First-principles data

## triclinic Fe$_{5}$P$_{4}$O$_{16}$ (1$\bar{1}$0) (P$\bar{1}$)
r2SCAN meta-GGA results
ionization potential: 6.30 eV